Calculated properties

crystal  symmetry  system  functional  remark  result
Ir4Al2InSn3  Pm  -  r2SCAN+rVV10  -  energy of formation -0.41 eV per atom
Mn4Al3Zn  I4/mmm  -  SOGGA  doubtful: it includes the strain energy of another functional's geometry  energy of mixing from MnAl and MnZn in the P4/mmm structure -7.991 meV/atom
IrRh3(111) surface  Pm-3m  6.6 Å slab  HSE12s  -  computed band gap 0.00 eV
tungsten dioxide (WO2)  Fm-3m  -  LDA  -  density of states within about 0.4 eV of the Fermi level 1.240 states/eV per atom
Zr3Ti2TaN6(010) surface  C2/m  9.4 Å slab  PET-OMAD-S (machine-learned potential)  -  surface energy 2.57 J/m²
Cu2MnSiSe4  I-42m  Sb substituting for Si, 1 in 4  HSE  doubtful: it includes the strain energy of another functional's geometry  substitution energy 1.78 eV
V2IrCoGe2  Pm  Ni(Ir) (site 3 of 4), 1 in every 8 substituted  r²SCAN  -  substitution energy 0.94 eV
copper germanate (CuGeO3)  -  two-dimensional crystal  N12-SX  -  computed widest gap near the Fermi level 3.598 eV; computed gap between filled and empty levels 3.598 eV; largest spin moment on one atom 0.736 μB